{"compound": "titanium aluminum nitride (Ti9Al5N5)", "space_group": "P3m1, no. 156", "method": "r²SCAN+rVV10", "average volume per atom [Å3/atom]": 12.8}